Calculated properties

Ti₇Bi₃ [C2/m] by r2SCAN => states at the Fermi level per eV per atom of its element (Ti 3d) 0.89, states at the Fermi level per eV per atom of its element (Bi 6s) 0.013, states at the Fermi level per eV per atom of its element (Bi 6p) 0.093
La₄SnAsTe₂ [P2/m] by r2SCAN+rVV10 => electrons per atom (filled shells, La 5d) 2.0, electrons per atom (filled shells, La 4f) 0.2, band centre from the Fermi level (filled shells, La 4f) -1.97 eV, electrons per atom (filled shells, Sn 5s) 1.3, band centre from the Fermi level (filled shells, Sn 5s) -6.86 eV, electrons per atom (filled shells, Sn 5p) 3.0
Cs₃CuCl₅ [I422] by r2SCAN+U+rVV10 => magnetic moment 0.11 μB/atom
InGaAl₂Cl₈ [P3̄m1] by r2SCAN+rVV10 => electron effective mass 0.97 m_e
Ba₂FeSbSe₅ [Pnma] by r2SCAN+rVV10 => volume 29.5 Å³/atom
Na2(OH)I [P21/m] by r2SCAN => formation energy -1.45 eV/atom
Cs₂CuCrS₄ [C2/c] by r2SCAN+rVV10 => mean Bader charge (Cs) 0.83 e, mean Bader charge (Cu) 0.54 e, mean Bader charge (Cr) 1.34 e, mean Bader charge (S) -0.88 e
BaBe2H6 [C2/c] by r2SCAN => field gradient Vzz (Ba) 3.96 ×10²¹ V/m², field gradient's asymmetry (Ba) 0.53, quadrupole coupling size (Ba) 22.6 MHz, highest NQR line (Ba) 11.8 MHz, field gradient Vzz (Be) -0.36 ×10²¹ V/m², field gradient's asymmetry (Be) 0.94
Pd₃Pt₄Cu [C2/m] by r2SCAN => colour CIELAB (L*) 89, colour CIELAB (a*) 0.00, colour CIELAB (b*) 4, colour CIELAB (C*) 4
Li₄NiPd₃O₈ [C2/m] by r2SCAN+U => volume 9.7 Å³/atom
Magnéli phase V₉O₁₇ by r2SCAN+U => elastic constant (C44) 88.9 GPa, elastic constant (C55) 112 GPa, elastic constant (C66) 120 GPa, elastic constant (C14) -17.1 GPa, elastic constant (C15) 24.1 GPa, elastic constant (C16) 19.9 GPa
TbWC₂ [Pnma] by r2SCAN => colour CIELAB (L*) 74, colour CIELAB (a*) 1, colour CIELAB (b*) 3, colour CIELAB (C*) 3